Simulation summary

[r²SCAN+rVV10] ZrO₂ with the monoclinic P21/c crystal structure, σij = 0 for all components: mean Bader charge of Zr = 2.68 e, mean Bader charge of O = -1.34 e